Simulation summary

When the Ba-Au-Al compound Ba3Au4Al2 in C2/m is calculated with DFT (r2SCAN), the EFG tensor eigenvalue Vzz for Al is 1.41 ×10²¹ V/m², the asymmetry parameter η of the Al EFG tensor is 0.01, the unsigned quadrupole coupling constant (QCC) of Al is 4.99 MHz and the highest nuclear quadrupole resonance frequency of aluminum is 1.50 MHz. We ran DFT (r2SCAN) on the Mg-Rh-Ir-In compound MgRhIrIn in F-43m and found that its In 5p electron count per atom (filled states) is 2.4 and its normalized first moment of the occupied In 5p projected density of states about EF is -3.52 eV. When TcBr3Cl in Cc is calculated with hybrid DFT (HSE06), the calculated E_gap is 2.4 eV. We ran DFT (r2SCAN) on HP-clinoenstatite magnesium metasilicate and found that its EFG tensor eigenvalue Vzz for Si is -4.31 ×10²¹ V/m² and its asymmetry parameter η of the Si EFG tensor is 0.36. When Ba2Ru3O9 (barium ruthenium oxide) in I23 is calculated with DFT (r2SCAN), the formation enthalpy is -1.8 eV/atom. When Cu3ScTe3 (copper scandium telluride) in R-3 is calculated with DFT (r2SCAN), the modulus of rigidity (G) is 23.3 GPa, the Young's modulus is 60.8 GPa, the Poisson's ratio is 0.30, the density is 6.50 g cm⁻³, the bulk modulus is 51.5 GPa and the A^U is 0.82. We ran DFT (r2SCAN) on LaCaSrSbO6 in P-1 and found that its shortest Sb–O bond length is 1.98 Å, its shortest Ca–O bond length is 2.34 Å, its shortest La–O bond length is 2.34 Å and its shortest Sr–O bond length is 2.49 Å. When Sr2YCu2NiO7 in Ima2 is calculated with r2SCAN+U, the O 2p electron count per atom (filled states) is 5.2 and the occupied O 2p band center relative to the valence band maximum is -2.57 eV. When PuHCl4 in P-1 is calculated with r2SCAN+rVV10 shifted to the HSE06 gap, the refractive index extrapolated to infinite wavelength is 1.77, the optical dielectric constant is 3.14, the refractive index at 589 nm is 1.80, the static electronic birefringence is 0.064, the birefringence Δn at 589 nm is 0.069 and the Abbe value is 36. We ran DFT (r2SCAN) on the Fe-Co compound FeCo3 in I4/mmm and found that its C11 is 234 GPa, its C12 is 191 GPa, its C13 is 187 GPa, its C33 is 228 GPa, its C44 is 133 GPa and its C66 is 136 GPa. We ran r2SCAN+rVV10 on Tl4PbCl6 (thallium lead chloride) in R-3c and found that its calculated direct gap Eg^dir is 3.55 eV and its bandgap calculated with spin–orbit coupling (SOC) is 3.04 eV. We ran r2SCAN+U on Rb4Fe3F12 in C2/m and found that its Js is 0.24 T. When Ca3Ta3VN8 (calcium tantalum vanadium nitride) in R-3m is calculated with DFT (r2SCAN), the real permittivity ε′ at 633 nm is 8.0 and the imaginary part of the relative permittivity at 633 nm is 3.2. When BaSrMgP2 (barium strontium magnesium phosphide) in Cmc21 is calculated with r2SCAN+rVV10, the modulus of rigidity (G) is 29.1 GPa, the Young's modulus is 72.0 GPa, the Poisson's ratio is 0.24, the density is 3.66 g cm⁻³, the bulk modulus is 44.4 GPa and the A^U is 0.43. We ran r2SCAN+rVV10 on NaInTaCl6 in P-31c and found that its shortest Ta–Cl bond length is 2.42 Å, its shortest Na–Cl bond length is 2.76 Å and its shortest In–Cl bond length is 3.09 Å. We ran DFT (r2SCAN) on the Sr-Au-Al compound Sr2Au5Al in I4mm and found that its λ_dip (reflectance) is 690 nm and its minimum reflectance of the dip is 57 %.